When Ni on Y's site in cubic Y2O3 (space group Ia-3) (in its lowest form at each charge) is calculated with r²SCAN (remark: not checked against measurements), the relaxation volume in charge state +1 with the Fermi level at the valence band maximum is -18.7 Å^3, the Ω_rel for q = +1 with E_F at the conduction-band minimum is -14.3 Å^3, the gradient of formation energy against tensile biaxial strain, (001) plane, charge +1, p-type limit (E_F at VBM) is 173 meV/%, the lowest slope of formation energy vs. tensile strain among defect orientations, uniaxial stress along [110], charge +1, Fermi level at the valence band maximum is 57 meV/% and the max. dE_f/dε over orientations (uniaxial stress ∥ [110], tensile ε > 0, q = +1, E_F = E_VBM) is 82 meV/%. We ran ωB97M-V//PBE0-D3(BJ) on the gas-phase reaction Al(hfac)3 + H2O → Al(OH)(hfac)2 + Hhfac (hfac: hexafluoroacetylacetonato) (remark: not checked against measurements; the saddle lies below the separated products; the barrier from the reactants' complex may be much higher) and found that its single-step enthalpy of the transition state relative to separated reactants at 298 K is 88.6 kJ/mol, its apparent Gibbs free energy barrier of the single step at 298 K and 1 bar, relative to infinitely separated reactants is 128 kJ/mol, its apparent Gibbs free energy barrier of the single step at 500 K and 1 bar, relative to infinitely separated reactants is 157 kJ/mol and its apparent Gibbs free energy barrier of the single step at 700 K and 1 bar, relative to infinitely separated reactants is 186 kJ/mol. We ran CCSD(T)//ωB97X-D3(BJ) on the gas-phase dissociation FeOCl → FeO + Cl (remark: not checked against measurements; some of this molecule's thresholds have a large triples correction; a ground state's spin is unsure) and found that its bond dissociation energy (BDE) at 0 K is 4.19 eV. When an adlayer of SiCl on Mo(111) (1.2 nm² cell) is calculated with r2SCAN+rVV10//rev-vdW-DF2 (remark: at best metastable in rev-vdW-DF2), the coverage-dependent average formation energy per adsorbate, θ = 9.2 nm⁻², relative to SiH₄, HCl and H₂ in the gas phase is -2.65 eV and the coverage-dependent average formation energy per adsorbate, θ = 11.6 nm⁻², relative to SiH₄, HCl and H₂ in the gas phase is -2.17 eV. We ran HISS on a Ge vacancy near the pseudomorphic Si₀.₅Ge₀.₅/Si(001) interface (7.8 angstroms inside the Si₀.₅Ge₀.₅ from interface 1, at a site with 2 Ge and 2 Si bonds) (remark: one site in one model; a nearby site is lower; a lower state of another sort isn't counted; the same calculation in HSE06 missed its lab check) and found that its E_t − E_v (0/-1), Si₀.₅Ge₀.₅ is 0.50 eV and its E_t − E_v (-1/-2), Si₀.₅Ge₀.₅ is 0.72 eV. We ran r2SCAN+rVV10//rev-vdW-DF2 on the reaction CHC(O)CCO* → CHC(C)O* + CO* on Ir(211) (remark: the same calculation in rev-vdW-DF2 missed its lab check) and found that its activation barrier relative to the adsorbed reactant is 0.59 eV. We ran PBE0-D3(BJ) on gaseous Fe(acac)3 (acac: acetylacetonato) (remark: a ground state's spin is unsure) and found that its total dipole moment is 0.39 D, its energy of the highest occupied molecular orbital is -6.39 eV, its theoretical ΔE_HOMO-LUMO is 3.95 eV, its zero-point correction is 890.7 kJ/mol, its standard molar entropy at 298 K is 743 J/(mol K) and its harmonic wavenumber of the strongest infrared band is 1649 cm-1. When the first transition state in the aqueous cleavage of the Si-O bond of Si(NHSiH3)(OSiH3)(OH)-OSiH3 (a cluster model of silicon oxynitride) by water (3 further explicit waters, in pure water, associative path; at this point: Si-O forms) is calculated with ωB97M-V/SMD//B3LYP-D4, the WBI of the Si–O bond to the leaving group is 0.69, the intrinsic atomic orbital partial charge on the central silicon atom is 1.84 e, the IAO atomic charge on the departing O atom is -1.01 e and the Wiberg bond order of the Si–O bond being formed is 0.23. When the band of the antisymmetric N-H stretch of hydrogen-bonded NH2 bonded to Si (one mode per cell) at the reacting site after the step N-H* + MoCl5 → N-MoCl4* + HCl on β-Si3N4(0001) with 6.0 NH2 and 6.0 NH per nm² (1.5 nm² cell) is calculated with rev-vdW-DF2 (remark: the product may have lower forms), the d_avg of the bonds involved in the stretching mode is 1.023 angstrom. We ran LDA on wurtzite AlN co-doped with Li (8.33% of cation sites) and Si (16.7% of cation sites) (0 GPa, Al₃₆Si₈Li₄N₄₈ quasirandom supercell, single configuration) (remark: the same calculation in HSE06 missed its lab check) and found that its theoretical band-gap energy (counting any defect levels) is 2.66 eV. We ran HSE06 on r2SCAN geometries on an O atom (neighbours Ga at 1.82 Å (which has 4 O), Ga at 1.87 Å (3 O), Zn at 2.04 Å (5 O); 3.13 Å from the defect) at an O vacancy (charge 0; the missing O was bonded to 1 Ga and 2 Zn; nearest metals Ga at 1.6 Å, Zn at 1.7 Å, Zn at 1.8 Å, In at 3.0 Å and Ga at 3.4 Å) in amorphous In-Ga-Zn oxide (In:Ga:Zn = 5:1:3) (remark: such values missed their lab check; a learned potential made the glass) and found that its electric quadrupole coupling constant C_Q of the O-17 nucleus is 5.90 MHz and its EFG asymmetry parameter η is 0.21. When the reaction Al(py)* + 3 F* → Al vacancy + AlF3(py)(g) (py = pyridine) at a top Al atom (originally bonded to 2 O and 2 F) on amorphous Al2O3 with 7.2 F per nm² (1.11 nm² cell) is calculated with HSE06-D3(BJ)//r2SCAN+rVV10 (remark: not checked against measurements; one patch of a glass that a learned potential made; the surface is metastable, as it has a lower form), the energy required for desorption of the etch product is 3.22 eV. When an In atom (bonded to 5 O; 3.88 Å from the defect) at an O vacancy holding one H (charge +1; as H on metal; the missing O was bonded to 3 In; nearest metals In at 2.0 Å, In at 2.1 Å, In at 2.2 Å, In at 3.7 Å and In at 3.7 Å) in amorphous In-Ga-O with In:Ga = 3:1 is calculated with LAK on r2SCAN geometries (remark: such values missed their lab check, which had only other elements; a learned potential made the glass), the ¹¹⁵In nuclear quadrupole coupling constant (C_Q) is -419 MHz. When a hydroxyl's H at interstitial H (charge -1; with two electrons trapped on metals) in InGaZnO₄ in the amorphous phase is calculated with HSE06 on r2SCAN geometries (remark: such values missed their lab check, which had only other elements; a learned potential made the glass; some sites may ionize in a larger cell; some sites aren't minima in HSE06; most sites include a lasting rearrangement of the glass; most sites are probably less stable than at charge +1), the unsigned quadrupolar coupling C_Q of the ²H nucleus, average of the 14 sites where its oxygen atom has bonds to 1 In and 2 Zn is 0.259 MHz. When interstitial zinc (Znᵢ) in ordered Hf₀.₅Zr₀.₅O₂ (space group Cmmm, orthorhombic) is calculated with HSE06, the nearest-neighbour Zn–O distance, charge state +2 is 1.93 angstrom, the nearest-neighbour Zn–O distance, charge state +1 is 1.91 angstrom and the nearest-neighbour Zn–O distance, charge state 0 is 1.92 angstrom. We ran a collision-limit estimate on CCSD(T)//PBE0-D3(BJ) on the gas-phase reaction HfCl(NH2)3 → HfCl(NH2)2 + NH2 (remark: not checked against measurements) and found that its upper bound on log10(k∞/s⁻¹) at 200 °C is -30.5, its upper bound on log10(k∞/s⁻¹) at 300 °C is -22.0 and its upper bound on log10(k∞/s⁻¹) at 400 °C is -16.1.